DFT results

CaTi2GeO6 in Fm-3m
functional: LDA
remark: doubtful
hole effective mass (harmonic mean over directions): 1.262 m0

GaAlO3 in Cm
functional: PBEsol
remark: doubtful
hole effective mass (harmonic mean over directions): 3.760 m0

ScPb2SbO6 in P4/mmm, under biaxial strain of +3.6% in the (100) plane, other dimensions fixed
functional: r2SCAN
hole effective mass (harmonic mean over directions): 0.691 m0
energy relative to the unstrained structure: 37.02 meV atom⁻¹
direction-averaged in-plane stress σip (positive for tension): 11.28 GPa

Ca2ScNbO6 in Pmm2
functional: PBE
remark: doubtful
hole effective mass (harmonic mean over directions): 1.639 m0

BST 50/50 (BaSrTi2O6) in Pm
functional: PBEsol
remark: doubtful
hole effective mass (harmonic mean over directions): 1.483 m0

Ga4AlP5 in R3m
functional: PBE
hole effective mass (harmonic mean over directions): 0.225 m0

BaAl2HfO6 in I-42m
functional: PBEsol
hole effective mass (harmonic mean over directions): 0.961 m0

Pb4Zr2Sb2O13 in Imm2, at 6 GPa
functional: GLLB-SC
remark: doubtful
hole effective mass (harmonic mean over directions): 1.136 m0

rocksalt rubidium bromide in Fm-3m, pressure: 1 GPa
functional: LDA
hole effective mass (harmonic mean over directions): 1.193 m0

CuPt-ordered InGaP2 in R3m
functional: PBEsol
hole effective mass (harmonic mean over directions): 0.126 m0

TaNbO5 in Pm, -2.25% uniaxial strain along [100], other dimensions held
functional: PBE
remark: doubtful
hole effective mass (harmonic mean over directions): 2.186 m0

CuGaAsCl in I2_12_12_1, pressure: 8 GPa
functional: PBE
hole effective mass (harmonic mean over directions): 0.427 m0